Computed values

Formula & Method & Remark & Result \\
\hline
orthorhombic Ba2ZnAs2(010)/cubic AlAs(110) heterojunction & r2SCAN+rVV10 with HSE06 band edges & - & hole barrier from Ba2ZnAs2 into AlAs 1.05 eV; electron barrier from AlAs into Ba2ZnAs2 0.182 eV \\
Pm-3m AuZn(110) on Fm-3m BaS(100), fit 2 & r2SCAN+rVV10 with HSE06 band edges & this method failed a lab check: a barrier's change between two metals on one substrate & electron barrier height 0.828 eV; hole barrier height 2.24 eV \\
I4/mmm Sr2ZnN2(001) on P-4m2 InGaSb2(001) [zincblende (100)] & r2SCAN+rVV10 & - & ideal work of separation (W_sep) 1.10 J m-2; minimum atom–atom distance between film and substrate 1.86 Å; interface dipole -2.79 eV \\
rhombohedral LiCoO2(10-14) on cubic Si(110), fit 3 & r2SCAN+rVV10 & - & ideal work of separation (W_sep) 2.08 J m-2; minimum atom–atom distance between film and substrate 1.71 Å; interface dipole -0.844 eV \\
tetragonal Na2HgO2(001) on tetragonal SnO2(110), fit 2 & r2SCAN+rVV10 & - & ideal work of separation (W_sep) 0.678 J m-2; minimum atom–atom distance between film and substrate 2.41 Å; interface dipole -2.52 eV \\
orthorhombic La4O4Se3(100) on monoclinic Gd3BiO3(001) & r2SCAN+rVV10 & - & ideal work of separation (W_sep) 1.14 J m-2; minimum atom–atom distance between film and substrate 2.29 Å; interface dipole 0.945 eV \\
tetragonal BaTiO3(100)/tetragonal HgCdTe2(001) [zincblende (100)] heterojunction & r2SCAN+rVV10 with HSE06 band edges & - & hole barrier from BaTiO3 into HgCdTe2 -2.40 eV; electron barrier from HgCdTe2 into BaTiO3 0.456 eV \\
P4/mmm CoPt(100) on P42/nmc ZrO2(100) & r2SCAN+rVV10 & this method failed a lab check: work of separation & ideal work of separation (W_sep) 2.18 J m-2 \\
Al3Cd/a-Al2O3 gate stack & r2SCAN & a learned potential made the glass; this method failed a lab check: effective work function on HfO₂ & Φm,eff 3.61 eV \\
Ru on ZnTe(110) & r2SCAN & - & specific interface energy γi 1.62 J m-2 \\
tetragonal FeGa3(001) on cubic InAs(100) & r2SCAN+rVV10 & - & minimum atom–atom distance between film and substrate 2.30 Å; interface dipole -1.10 eV \\
rhombohedral NaNO3(10-14) on trigonal SiO2(10-10), fit 2 & r2SCAN+rVV10 & - & minimum atom–atom distance between film and substrate 1.72 Å \\
fcc Pd(100) on cubic BaO(100) & r2SCAN+rVV10 & this method failed a lab check: work of separation & ideal work of separation (W_sep) 1.26 J m-2 \\
Cu(111)/YPO4(100) interface & r2SCAN+rVV10 & - & interfacial separation 2.02 Å \\
Bi(0001)/Mo-terminated MoC(0001) interface & r2SCAN+rVV10 & - & separation work 1.49 J m-2; Young's contact angle 0 degrees; interfacial separation 2.58 Å \\
fcc Pd(100) on cubic TmMg(100) & r2SCAN+rVV10 & - & ideal work of separation (W_sep) 4.63 J m-2; minimum atom–atom distance between film and substrate 2.37 Å; contact potential difference Φ(Pd) − Φ(TmMg) 2.00 eV \\
CsCl-type PrCd(100) on tetragonal K2MgH4(001), fit 2 & r2SCAN+rVV10 & this method failed a lab check: work of separation & ideal work of separation (W_sep) 0.724 J m-2 \\
tetragonal ZnSiAs2(100)/cubic Si(110) heterojunction, fit 3 & r2SCAN+rVV10 with HSE06 band edges & - & hole barrier from ZnSiAs2 into Si -0.123 eV; electron barrier from Si into ZnSiAs2 0.455 eV \\
orthorhombic Sr2SnS4(010)/orthorhombic InI(010) heterojunction & r2SCAN+rVV10 with HSE06 band edges & - & hole barrier from Sr2SnS4 into InI -1.36 eV; electron barrier from InI into Sr2SnS4 0.805 eV \\
hexagonal PdTe(10-10)/cubic La2O3(110) & r2SCAN+rVV10 with HSE06 band edges & this method failed a lab check: a barrier's change between two metals on one substrate & electron barrier height 2.48 eV; hole barrier height 2.43 eV \\
P63/mmc Mg(0001) on P63/mmc Ti3AlC2(0001) & r2SCAN+rVV10 & - & ideal work of separation (W_sep) 2.98 J m-2; minimum atom–atom distance between film and substrate 3.08 Å; contact potential difference Φ(Mg) − Φ(Ti3AlC2) -0.947 eV \\
1L BiOBr on a Fe(110) electrode & r2SCAN+rVV10 & - & unrelaxed work of separation W_sep 0.626 J m-2; interfacial spacing 2.45 Å; work function Φ of the contact 5.04 eV; change in E_vac after adding the 2D layer -0.756 eV \\
tetragonal Nb3Si2(111) on rhombohedral Sb2Te2Se(0001) & r2SCAN+rVV10 & this method failed a lab check: work of separation & ideal work of separation (W_sep) 2.01 J m-2 \\
monoclinic Ir4Si5(001) on hexagonal WC(10-10), fit 2 & r2SCAN+rVV10 & - & ideal work of separation (W_sep) 3.64 J m-2; minimum atom–atom distance between film and substrate 1.84 Å; contact potential difference Φ(Ir4Si5) − Φ(WC) -0.427 eV \\
cubic PbSe(100) on cubic CaSe(100) & r2SCAN+rVV10 & - & ideal work of separation (W_sep) 0.924 J m-2; minimum atom–atom distance between film and substrate 2.97 Å; interface dipole 0.574 eV \\
cubic CaS(100)/cubic AlAs(100) heterojunction & r2SCAN+rVV10 with HSE06 band edges & - & hole barrier from CaS into AlAs -1.68 eV; electron barrier from AlAs into CaS -0.262 eV \\
P-6m2 MoP(0001) on Pm-3m SrMnO3(111) & r2SCAN+rVV10 & - & minimum atom–atom distance between film and substrate 1.98 Å; interface dipole 0.478 eV \\
cubic Ar(110) on cubic RuSi(110) & r2SCAN+rVV10 & - & ideal work of separation (W_sep) 0.123 J m-2; minimum atom–atom distance between film and substrate 3.67 Å; interface dipole -0.236 eV \\
interface of β-(InxGa1−x)2O3 (x = 0.25) with β-AlxIn1−xGaO3 (x = 0.5) (substrate: β-In0.5Ga1.5O3(−201)) & a dielectric-dependent hybrid + spin-orbit coupling & this method failed a lab check: barrier for holes & hole barrier from β-In0.5Ga1.5O3 into β-Al0.5In0.5GaO3 -0.0949 eV \\
a-Ge0.7Si0.3O2–GaN interface & r2SCAN with hybrid band edges & a learned potential made the glass; this method failed a lab check: barrier for electrons & CBO (Ge0.7Si0.3O2 relative to GaN) 1.62 eV \\
Fm-3m Li2S(111) on I41/amd ZrSiO4(100) & r2SCAN+rVV10 with HSE06 band edges & - & hole barrier from Li2S into ZrSiO4 2.60 eV; electron barrier from ZrSiO4 into Li2S 0.434 eV \\
tetragonal Sn(110) on orthorhombic HfSi2(021) & r2SCAN+rVV10 & - & ideal work of separation (W_sep) 1.44 J m-2; minimum atom–atom distance between film and substrate 2.56 Å; contact potential difference Φ(Sn) − Φ(HfSi2) -0.333 eV \\